First-principles data

At the DFT-PBE level, FeCoB2 in No. 31 shows an average DOS within approximately ±0.4 eV of the Fermi level of 0.670 states/eV per atom, a spin polarization near the Fermi level of -50.71 % and a largest single-site spin moment (m_max) of 1.152 μ_B.
According to r2SCAN+SOC, Sc16Al15Au in No. 225 has an average DOS within approximately ±0.4 eV of the Fermi level of 0.512 states/eV per atom.